r²SCAN gives Ag2Ga2TeS3 (space group C2) an optical dielectric constant calculated with r2SCAN of 7.09.